First-principles data

DFT (LDA) run on TcCaSrBaO6 [I-4] finished: density of states within about 0.4 eV of the Fermi level = 0.522 states/eV per atom
HSE12s run on Nb2V5Mo5 [C2/m], neutral Mo-on-Nb antisite, 36-atom cell finished: density of states within about 0.4 eV of the Fermi level = 0.715 states/eV per atom
DFT-r2SCAN run on NbRh [P2/m], Ti substituting for Nb (site 1 of 2), 1 in 12 (remark: doubtful: the cells may differ in a second way, such as a distortion that only some of them made, so their differences needn't come from the stated change) finished: density of states within about 0.4 eV of the Fermi level = 0.785 states/eV per atom
DFT-HSE06 run on GaCu4Ge [C2/m] finished: density of states within about 0.4 eV of the Fermi level = 0.182 states/eV per atom
DFT-r2SCAN run on Ni2Pt3Co4Fe3 [Pm] finished: density of states within about 0.4 eV of the Fermi level = 0.667 states/eV per atom, spin polarisation near the Fermi level = -61.96 %, largest spin moment on one atom = 3.102 μB
vdW-DF2 run on Zn4RuSc2 [P4/nmm], Zr dopant on a Sc site (10-fold site), 1 in 8 finished: density of states within about 0.4 eV of the Fermi level = 0.440 states/eV per atom
DFT-HSE06 run on NbYAsO [P4/nmm], neutral Y on the Nb site, 32-atom cell finished: density of states within about 0.4 eV of the Fermi level = 0.311 states/eV per atom
DFT-PBEsol run on Ni4MgCa2Sb3 [P-4m2], Mn dopant on a Mg site, 1 in 4 finished: density of states within about 0.4 eV of the Fermi level = 0.585 states/eV per atom, spin polarisation near the Fermi level = -1.22 %, net spin moment of the cell = 3.852 μB, largest spin moment on one atom = 3.407 μB
HSE06+D3(BJ) run on Pd3Te2Se2 [Cm] finished: density of states within about 0.4 eV of the Fermi level = 0.341 states/eV per atom
DFT-r2SCAN run on Al3Ru5Ti2 [P-1], Cd dopant on an Al site (site 1 of 2), 1 in 9 finished: density of states within about 0.4 eV of the Fermi level = 0.614 states/eV per atom
DFT-PBEsol run on NbW2Ge2Si4 [Fmm2] finished: density of states within about 0.4 eV of the Fermi level = 0.264 states/eV per atom
N12 run on Pd9Te16N2 [C2/m], close pair finished: density of states within about 0.4 eV of the Fermi level = 0.531 states/eV per atom
DFT-PBEsol run on Ni3Mg [P-4m2], neutral Ni vacancy defect (16-fold site), 24-atom cell finished: density of states within about 0.4 eV of the Fermi level = 1.058 states/eV per atom
WC run on tetragonal YSi2, Pb dopant on an Y site, 1 in 10 finished: density of states within about 0.4 eV of the Fermi level = 0.427 states/eV per atom
DFT-HSE06 run on Cu11Sb3 [Pm] finished: density of states within about 0.4 eV of the Fermi level = 0.180 states/eV per atom
DFT-HSE06 run on FeYB [P4/nmm], neutral B vacancy defect, 24-atom cell finished: density of states within about 0.4 eV of the Fermi level = 0.448 states/eV per atom, spin polarisation near the Fermi level = -15.03 %, net spin moment of the cell = 12.57 μB, largest spin moment on one atom = 2.265 μB